Simulation summary

We ran r2SCAN+U on LaCoF7 (P21/c) and found that its n(F 2p) per atom summed over filled states is 5.5 and its occupied F 2p band center relative to the valence band maximum is -1.81 eV.

We ran r2SCAN on CsNaSnF₆ (#60) and found that its n(Cs 5p) per atom summed over filled states is 6.0, its occupied Cs 5p band center relative to the valence band maximum is -3.78 eV, its n(Sn 5s) per atom summed over filled states is 0.5, its occupied Sn 5s band center relative to the valence band maximum is -4.89 eV, its n(Sn 5p) per atom summed over filled states is 0.7 and its occupied Sn 5p band center relative to the valence band maximum is -2.55 eV.

We ran r2SCAN on TiNbMo (#42) and found that its n(Ti 3d) per atom summed over filled states is 2.8, its mean energy of the filled titanium 3d states measured from the Fermi level is -1.24 eV, its n(Nb 4d) per atom summed over filled states is 4.3, its mean energy of the filled niobium 4d states measured from the Fermi level is -1.85 eV, its n(Mo 4d) per atom summed over filled states is 5.3 and its mean energy of the filled molybdenum 4d states measured from the Fermi level is -2.13 eV.

When Mg2Co5InB2 (P4/mbm) is calculated with r2SCAN, the n(Co 3d) per atom summed over filled states is 8.0, the mean energy of the filled cobalt 3d states measured from the Fermi level is -1.62 eV, the n(In 5s) per atom summed over filled states is 1.2, the mean energy of the filled indium 5s states measured from the Fermi level is -6.52 eV, the n(In 5p) per atom summed over filled states is 2.7 and the mean energy of the filled indium 5p states measured from the Fermi level is -3.45 eV.

We ran r2SCAN on La₃MoN₅ (#140) and found that its n(N 2p) per atom summed over filled states is 3.9 and its occupied N 2p band center relative to the valence band maximum is -2.70 eV.

We ran r2SCAN on Ni₁₃Ga₃Ge₆ (#152) and found that its n(Ge 4s) per atom summed over filled states is 1.5, its mean energy of the filled germanium 4s states measured from the Fermi level is -9.78 eV, its n(Ge 4p) per atom summed over filled states is 3.0 and its mean energy of the filled germanium 4p states measured from the Fermi level is -4.66 eV.

When C₆H₄KNO₃ (#14) is calculated with r2SCAN+rVV10, the n(N 2p) per atom summed over filled states is 1.9, the occupied N 2p band center relative to the valence band maximum is -8.14 eV, the n(H 1s) per atom summed over filled states is 0.7 and the occupied H 1s band center relative to the valence band maximum is -5.85 eV.

We ran r2SCAN on Ca₅ZnPb₃ (#193) and found that its n(Zn 3d) per atom summed over filled states is 10, its mean energy of the filled zinc 3d states measured from the Fermi level is -7.34 eV, its n(Pb 6s) per atom summed over filled states is 1.8, its mean energy of the filled lead 6s states measured from the Fermi level is -8.30 eV, its n(Pb 6p) per atom summed over filled states is 4.0 and its mean energy of the filled lead 6p states measured from the Fermi level is -1.33 eV.

When CaBiO3 (C2/m) is calculated with r2SCAN, the n(Bi 6s) per atom summed over filled states is 1.4, the occupied Bi 6s band center relative to the valence band maximum is -8.89 eV, the n(Bi 6p) per atom summed over filled states is 1.2, the occupied Bi 6p band center relative to the valence band maximum is -4.59 eV, the n(O 2p) per atom summed over filled states is 5.1 and the occupied O 2p band center relative to the valence band maximum is -2.86 eV.

We ran r2SCAN+U+rVV10 on CuNpO₂(TeO₃)₂ (#2) and found that its n(Cu 3d) per atom summed over filled states is 9.2, its occupied Cu 3d band center relative to the valence band maximum is -3.61 eV, its n(Np 6d) per atom summed over filled states is 1.7, its occupied Np 6d band center relative to the valence band maximum is -3.90 eV, its n(Np 5f) per atom summed over filled states is 3.6 and its occupied Np 5f band center relative to the valence band maximum is -1.64 eV.

When NiCu₃Ga₂ (#12) is calculated with r2SCAN, the n(Ga 4p) per atom summed over filled states is 2.5 and the mean energy of the filled gallium 4p states measured from the Fermi level is -4.51 eV.

We ran r2SCAN on Cu₂HfGa (#194) and found that its n(Cu 3d) per atom summed over filled states is 9.6, its mean energy of the filled copper 3d states measured from the Fermi level is -3.81 eV, its n(Hf 5d) per atom summed over filled states is 3.2, its mean energy of the filled hafnium 5d states measured from the Fermi level is -2.63 eV, its n(Ga 4s) per atom summed over filled states is 1.2 and its mean energy of the filled gallium 4s states measured from the Fermi level is -7.27 eV.

We ran r2SCAN on La₂CoCu (#38) and found that its n(La 5d) per atom summed over filled states is 2.4, its mean energy of the filled lanthanum 5d states measured from the Fermi level is -1.71 eV, its n(La 4f) per atom summed over filled states is 0.2, its mean energy of the filled lanthanum 4f states measured from the Fermi level is -1.35 eV, its n(Co 3d) per atom summed over filled states is 7.8 and its mean energy of the filled cobalt 3d states measured from the Fermi level is -1.78 eV.

We ran r2SCAN on Ta₃Cr₈In (#156) and found that its n(Ta 5d) per atom summed over filled states is 3.9, its mean energy of the filled tantalum 5d states measured from the Fermi level is -2.28 eV, its n(Cr 3d) per atom summed over filled states is 5.2, its mean energy of the filled chromium 3d states measured from the Fermi level is -1.93 eV, its n(In 5s) per atom summed over filled states is 1.0 and its mean energy of the filled indium 5s states measured from the Fermi level is -7.04 eV.

When C₂₀H₁₅BrN₂OS (#2) is calculated with r2SCAN+rVV10, the n(C 2p) per atom summed over filled states is 2.8, the occupied C 2p band center relative to the valence band maximum is -4.97 eV, the n(H 1s) per atom summed over filled states is 0.7, the occupied H 1s band center relative to the valence band maximum is -6.04 eV, the n(O 2p) per atom summed over filled states is 4.6 and the occupied O 2p band center relative to the valence band maximum is -3.57 eV.

When CdIn₄As₄Se (#160) is calculated with r2SCAN+rVV10, the n(Cd 4d) per atom summed over filled states is 10, the occupied Cd 4d band center relative to the valence band maximum is -8.51 eV, the n(In 5s) per atom summed over filled states is 1.0, the occupied In 5s band center relative to the valence band maximum is -5.94 eV, the n(In 5p) per atom summed over filled states is 1.7 and the n(As 4s) per atom summed over filled states is 1.5.